First-principles data

A neutral vacant lanthanum site in La2Au4Ga3Sb (P-4m2, no. 115) (30-atom cell, from the pure elements) was studied in SevenNet-l3i5 (machine-learned potential) (remark: doubtful: it relaxed to a cell whose proportions differ from the given one's by over 8%), where its formation enthalpy equals 3.09 eV.
A substitutional vanadium impurity at the platinum site in Pt2Al3 (P-3m1, no. 164) (1 in 18) was studied in DFT-LDA (remark: doubtful: it includes the strain energy of another functional's geometry), where its substitutional energy equals 3.95 eV.